crystal, space group, system, method, remark, result
PdCu6Zn, P4/mmm, -, MACE-MPA-0 (machine-learned potential), -, average volume per atom 12.7 A^3/atom
TaBiO5, P4/n, -, r²SCAN+D3(BJ), doubtful, static εr 54.8
Ca4AuCu, I422, -1% biaxial strain in the (001) plane, LDA, -, electronic DOS in a window of about ±0.2 eV centered on the Fermi energy 0.747 states/eV per atom
NiCuAl2, Fm-3m, -, LDA, -, average volume per atom 11.9 A^3/atom
Sm3CoSn, Pm-3m, on the lattice of La3CoSn, optB86b-vdW+U, -, theoretical band gap 0.00 eV
SrCuO2, Cmcm, +2.4% shear strain between [010] and [001], SG4, -, electronic DOS in a window of about ±0.2 eV centered on the Fermi energy 0.172 states/eV per atom; E(ε) − E(0) 1.841 meV/atom; stress in shear 1.736 GPa
HgMn3S2Te2, R3m, on the lattice of HgZn3S2Te2, r²SCAN+rVV10, -, theoretical band gap 0.00 eV
NiCu2Pt, P4/mmm, -, PET-OMAD-S (machine-learned potential), -, Hill-averaged shear modulus GH 66.56 GPa; isotropic Young's modulus in the Voigt–Reuss–Hill (VRH) scheme 179.1 GPa; c11 242.9 GPa; c12 175.9 GPa; c13 163.5 GPa; c33 243.1 GPa
CuAlBi, P63mc, -, PET-OMAD-S (machine-learned potential), -, average volume per atom 21.1 A^3/atom
Na6AgAuO2, P-6m2, -, SevenNet-0 (machine-learned potential), -, ΔEf -0.67 eV atom⁻¹
ordered W1.5Mo1.5Pt, P-4m2, -, PBEsol, -, c33 403.2 GPa; c44 190.4 GPa; Poisson's ratio from the Hill-averaged bulk and shear moduli 0.313; polycrystalline P-wave velocity 5.347 km s⁻¹; aggregate shear-wave velocity VS 2.791 km s⁻¹; θD from the mean sound velocity 374.9 K
MoRu, P-6m2, -, optB88-vdW, -, wavenumber of the lowest-lying optical phonon at the Brillouin zone centre (negative if imaginary) 129.6 1/cm
PtNi2Si4, R-3m, at 3 GPa, PBEsol, -, average volume per atom 13.3 A^3/atom
Sc2Zn3Ge, R-3m, -, HISS, without LO-TO splitting, highest-frequency Γ mode without LO–TO splitting 279 1/cm
HfZrLiAg, P4mm, -, r²SCAN, -, ΔEf -0.01 eV atom⁻¹
Li3SbSe4, I-42m, -, r²SCAN, -, average volume per atom 25.3 A^3/atom